## amorphous In2O3, O atom (bonded to 3 In; 3.08 Å from the defect) at an O vacancy holding one H (charge +1; as H on metal; the missing O was bonded to 4 In; nearest metals In at 2.3 Å, In at 2.4 Å, In at 2.5 Å, In at 2.6 Å and In at 3.5 Å)
HSE06 on r²SCAN geometries results
remark: such values missed their lab check; a learned potential made the glass
quadrupole coupling C_Q of ¹⁷O: 5.91 MHz

## α-cristobalite SiO₂(101) surface with a single-silanol density of 4.9 nm⁻², reaction O-SbCl2* + H2S → O-SbCl(SH)* + HCl (co-reactant's ligand exchange; following O-H* + SbCl3 → O-SbCl2* + HCl; the grafted Sb is bonded to one O of the surface), 1.63 nm² simulation cell
transition-state theory on ωB97M-V//r²SCAN+rVV10 with a CCSD(T) cluster correction results
remark: r2SCAN+rVV10 missed its lab check on barriers; a higher saddle may lie on the way
log10 of the rate constant of crossing the barrier in s⁻¹ (from the adsorbed state, 300 °C): 3.0
log10 of the rate constant of crossing the barrier in s⁻¹ (from the adsorbed state, 400 °C): 4.2

## Al₂O₃/In-terminated InP(001), O atom (bonded to 2 Al at 1.76 Å and 1 In at 2.15 Å; 4.3 Å from the defect's centre; 1.3 Å into the amorphous Al2O3 from the interface) at an In dangling bond (backed by two P and one O) (charge 0; spin moment 1 μB; 0.4 Å into the InP from the interface) in a stack
PBEsol ΔSCF on HSE06 geometries results
remark: atoms' shifts narrowly missed their lab check; one small model of the interface; the mean of any spin-split line
core-level O 1s binding-energy shift (relative to the same atom without the defect): 0.03 eV

## aqueous complexation of [Fe(C₂H₈N₂)(H₂O)₄]²⁺ by C₂H₈N₂ yielding [Fe(C₂H₈N₂)₂(H₂O)₂]²⁺ + 2 H₂O, ligand, in any protonation state: ethylenediamine
ωB97M-V/C-PCM//B3LYP-D4 with no outer waters results
remark: the same calculation in ωB97M-V/SMD missed its lab check
log10 of the binding constant at 25 °C: 11.1

## ordered Hf₀.₅Zr₀.₅O₂ in Cmmm, point defect Agᵢ
DD-RSH-CAM results
remark: a lower state may be missing; the carriers may be the host's own; this method missed its lab check on levels
zero phonon line (electron capture at charge +2): 4.32 eV
relaxation energy (electron capture at charge +2): 1.33 eV
mean phonon energy (electron capture at charge +2): 67 meV
classical barrier to nonradiative capture (electron capture at charge +2): 1.69 eV
emission peak if radiative (electron capture at charge +2): 3.00 eV
emission width at 300 K (electron capture at charge +2): 0.76 eV

## amorphous In-Zn mixed oxide with a molar In-to-Zn ratio of 1:2, In atom (bonded to 6 O; 2.79 Å from the defect) at interstitial H (charge +1; as a hydroxyl; nearest metals Zn at 2.2 Å, Zn at 2.5 Å, In at 2.6 Å, In at 2.6 Å and In at 2.8 Å)
r²SCAN results
remark: not checked against measurements; a learned potential made the glass; without the cell's charged background, about 0.2 eV higher per unit of positive charge; with the core hole its sign may differ
initial-state In 1s binding-energy shift (relative to its element's mean in the defect-free film): 0.15 eV
initial-state In 1s binding-energy shift (relative to the same atom without the defect): 0.34 eV

## a Ge vacancy near the interface of HfO2/SiO2 on Si0.75Ge0.25(001) strained to Si, 7.3 Å into the Si0.75Ge0.25 from interface 4, the lower (001) face of Si0.75Ge0.25 against SiO2, at a site bonded to 1 Ge + 3 Si
HISS results
remark: one site in one model; a nearby site is lower; a lower state of another sort isn't counted; the defect moves or rebonds away from this site; not converged with the cell's size; the same calculation in HSE06 missed its lab check
effective correlation energy U (charge +1): 0.48 eV
effective correlation energy U (charge 0): 0.20 eV

## H-covered (111) surface of diamond, reaction NH2(g) + H* → NH3(g) (abstraction by a radical) at a surface C atom, 0.88 nm² simulation cell
r²SCAN+rVV10 results
remark: this method missed its lab check on barriers
activation barrier (from the adsorbed state): 0.11 eV
transition-state energy (relative to the separated reactants): -0.07 eV
reverse barrier (from the adsorbed products): 0.58 eV
overall barrier (largest rise from any state to a later one, desorption included): 0.24 eV